Calculated properties

| crystal | space group | theory | remark | result |
|---|---|---|---|---|
| monoclinic AlRb3O3 | C2/m | DFT (r2SCAN) | - | elastic stiffness constant C11 79.6 GPa; elastic stiffness constant C12 19.6 GPa; elastic stiffness constant C13 48.1 GPa; elastic stiffness constant C22 63.2 GPa; elastic stiffness constant C23 23.5 GPa; elastic stiffness constant C33 58.9 GPa |
| orthorhombic Al2Ba3N4 | Pnna | DFT (r2SCAN) | - | elastic stiffness constant C44 26.0 GPa; elastic stiffness constant C55 29.9 GPa; elastic stiffness constant C66 24.7 GPa |
| double perovskite WZnSr2O6 | P2_1/c | DFT (r2SCAN) | - | elastic stiffness constant C46 -1.6 GPa |
| hexagonal CoSrO3 | - | r²SCAN+U | elastically unstable | elastic stiffness constant C11 182 GPa; elastic stiffness constant C12 70.8 GPa; elastic stiffness constant C13 38.8 GPa; elastic stiffness constant C33 286 GPa; elastic stiffness constant C44 -29.6 GPa |
| hexagonal TiZrSbP | P6_3mc | DFT (r2SCAN) | - | elastic stiffness constant C11 190 GPa; elastic stiffness constant C12 72.6 GPa; elastic stiffness constant C13 89.3 GPa; elastic stiffness constant C33 204 GPa; elastic stiffness constant C44 113 GPa |
| trigonal Bi2Cs3Cl9 | P-3m1 | r²SCAN+rVV10 | - | elastic stiffness constant C11 26.0 GPa; elastic stiffness constant C12 9.9 GPa; elastic stiffness constant C13 10.1 GPa; elastic stiffness constant C33 29.9 GPa; elastic stiffness constant C44 8.7 GPa; elastic stiffness constant C14 0.3 GPa |
| monoclinic SnLi2Se3 | Cc | r²SCAN+rVV10 | - | elastic stiffness constant C11 45.1 GPa; elastic stiffness constant C12 22.0 GPa; elastic stiffness constant C13 21.5 GPa; elastic stiffness constant C22 43.7 GPa; elastic stiffness constant C23 20.2 GPa; elastic stiffness constant C33 56.5 GPa |
| Sc2Hf | C2/m | DFT (r2SCAN) | - | elastic stiffness constant C46 -0.9 GPa |
| orthorhombic YTeO6N | Cmce | r²SCAN+rVV10 | - | elastic stiffness constant C44 20.5 GPa; elastic stiffness constant C55 36.0 GPa; elastic stiffness constant C66 10.8 GPa |
| rhombohedral ErCsS2 | R-3m | r²SCAN+rVV10 | - | elastic stiffness constant C11 92.4 GPa; elastic stiffness constant C12 24.9 GPa; elastic stiffness constant C13 27.8 GPa; elastic stiffness constant C33 101 GPa; elastic stiffness constant C44 29.4 GPa; elastic stiffness constant C14 11.2 GPa |
| tetragonal Sc8MgS4 | I4/m | DFT (r2SCAN) | - | elastic stiffness constant C11 105 GPa; elastic stiffness constant C12 55.5 GPa; elastic stiffness constant C13 44.4 GPa; elastic stiffness constant C33 147 GPa; elastic stiffness constant C44 52.0 GPa; elastic stiffness constant C66 38.7 GPa |
| CoTe | P63/mmc | DFT (r2SCAN) | - | elastic stiffness constant C11 139 GPa; elastic stiffness constant C12 47.2 GPa; elastic stiffness constant C13 52.4 GPa; elastic stiffness constant C33 150 GPa; elastic stiffness constant C44 43.3 GPa |
| LT-Li6PS5I | - | DFT (r2SCAN) | - | elastic stiffness constant C44 15.0 GPa; elastic stiffness constant C55 14.3 GPa; elastic stiffness constant C66 14.0 GPa; elastic stiffness constant C15 0.7 GPa; elastic stiffness constant C25 0.4 GPa; elastic stiffness constant C35 0.6 GPa |
| Y4SbAs2Te | P2/m | r²SCAN+rVV10 | - | elastic stiffness constant C44 65.1 GPa; elastic stiffness constant C55 65.3 GPa; elastic stiffness constant C66 50.5 GPa; elastic stiffness constant C15 -21.1 GPa; elastic stiffness constant C25 21.0 GPa; elastic stiffness constant C35 -0.3 GPa |
| orthorhombic SnIn3La4 | Pmm2 | DFT (r2SCAN) | - | elastic stiffness constant C44 20.6 GPa; elastic stiffness constant C55 20.0 GPa; elastic stiffness constant C66 52.5 GPa |
| triclinic AlMnO3 | P-1 | r²SCAN+U | - | elastic stiffness constant C44 101 GPa; elastic stiffness constant C55 126 GPa; elastic stiffness constant C66 121 GPa; elastic stiffness constant C14 -0.3 GPa; elastic stiffness constant C15 -35.3 GPa; elastic stiffness constant C16 31.5 GPa |
| hexagonal Ni2Si | - | DFT (r2SCAN) | - | elastic stiffness constant C11 356 GPa; elastic stiffness constant C12 247 GPa; elastic stiffness constant C13 122 GPa; elastic stiffness constant C33 367 GPa; elastic stiffness constant C44 56.5 GPa |
| Ba2Pd4InGe | P-3m1 | DFT (r2SCAN) | - | elastic stiffness constant C11 113 GPa; elastic stiffness constant C12 55.1 GPa; elastic stiffness constant C13 32.2 GPa; elastic stiffness constant C33 79.8 GPa; elastic stiffness constant C44 12.2 GPa; elastic stiffness constant C14 1.4 GPa |
| triclinic Ni2CuTeO6 | P1 | r²SCAN+U | - | elastic stiffness constant C24 22.4 GPa; elastic stiffness constant C25 -9.8 GPa; elastic stiffness constant C26 -5.1 GPa; elastic stiffness constant C34 22.8 GPa; elastic stiffness constant C35 -10.5 GPa; elastic stiffness constant C36 2.1 GPa |
| orthorhombic Ga2Zn3Ag7 | Fmmm | DFT (r2SCAN) | - | elastic stiffness constant C11 148 GPa; elastic stiffness constant C12 88.3 GPa; elastic stiffness constant C13 58.9 GPa; elastic stiffness constant C22 102 GPa; elastic stiffness constant C23 94.9 GPa; elastic stiffness constant C33 148 GPa |
| orthorhombic Sn2Y | Cmcm | DFT (r2SCAN) | - | elastic stiffness constant C44 43.2 GPa; elastic stiffness constant C55 64.6 GPa; elastic stiffness constant C66 40.3 GPa |
| tetragonal Al2ZnSc | P4/mmm | DFT (r2SCAN) | - | elastic stiffness constant C11 180 GPa; elastic stiffness constant C12 51.0 GPa; elastic stiffness constant C13 44.2 GPa; elastic stiffness constant C33 179 GPa; elastic stiffness constant C44 83.8 GPa; elastic stiffness constant C66 82.2 GPa |
| rhombohedral Al3Zn5 | R-3m | DFT (r2SCAN) | - | elastic stiffness constant C11 115 GPa; elastic stiffness constant C12 55.3 GPa; elastic stiffness constant C13 83.8 GPa; elastic stiffness constant C33 122 GPa; elastic stiffness constant C44 57.5 GPa; elastic stiffness constant C14 -20.0 GPa |
| tetragonal CuPd4Fe3 | P4/mmm | DFT (r2SCAN) | - | elastic stiffness constant C11 278 GPa; elastic stiffness constant C12 97.2 GPa; elastic stiffness constant C13 152 GPa; elastic stiffness constant C33 237 GPa; elastic stiffness constant C44 91.2 GPa; elastic stiffness constant C66 39.4 GPa |
| monoclinic TbTlP2Se6 | P2_1 | r²SCAN+rVV10 | - | elastic stiffness constant C46 1.7 GPa |
| orthorhombic RhGaCa2O5 | Cmc2_1 | DFT (r2SCAN) | - | elastic stiffness constant C44 54.1 GPa; elastic stiffness constant C55 38.7 GPa; elastic stiffness constant C66 60.6 GPa |
| monoclinic AlZnCa | C2/m | DFT (r2SCAN) | - | elastic stiffness constant C46 12.8 GPa |
| Hf2ZrNi2Pt2As4 | Pm | DFT (r2SCAN) | - | elastic stiffness constant C46 7.7 GPa |
| monoclinic La4GeAs2S | P2/m | r²SCAN+rVV10 | - | elastic stiffness constant C11 124 GPa; elastic stiffness constant C12 37.6 GPa; elastic stiffness constant C13 48.7 GPa; elastic stiffness constant C22 119 GPa; elastic stiffness constant C23 51.6 GPa; elastic stiffness constant C33 110 GPa |
| orthorhombic Th2CrN3 | Immm | DFT (r2SCAN) | - | elastic stiffness constant C44 134 GPa; elastic stiffness constant C55 105 GPa; elastic stiffness constant C66 91.7 GPa |
| monoclinic KSbS2 | C2/c | r²SCAN+rVV10 | - | elastic stiffness constant C11 36.6 GPa; elastic stiffness constant C12 18.7 GPa; elastic stiffness constant C13 16.5 GPa; elastic stiffness constant C22 21.5 GPa; elastic stiffness constant C23 7.0 GPa; elastic stiffness constant C33 70.7 GPa |
| monoclinic SnGeOF2 | C2/m | r²SCAN+rVV10 | - | elastic stiffness constant C44 18.1 GPa; elastic stiffness constant C55 20.2 GPa; elastic stiffness constant C66 10.1 GPa; elastic stiffness constant C15 -6.8 GPa; elastic stiffness constant C25 0.5 GPa; elastic stiffness constant C35 3.5 GPa |